Calculated properties

| Compound | Space group | Functional | Density of states within about 0.4 eV of the Fermi level [states/eV per atom] |
|---|---|---|---|
| NiS | P-3m1 | LDA | 0.700 |